Simulation summary

Compound; Symmetry; Case; Theory; Result
ThMn3Ni2; P6/mmm; -; r2SCAN meta-GGA; formation enthalpy -0.23 eV/atom
In2N; R3m, rhombohedral; spin polarization neglected; r2SCAN meta-GGA; "density ρ 6.90 g/cm3; cohesive energy E_c 3.20 eV/atom; density of states at the Fermi energy 0.218 per eV per atom"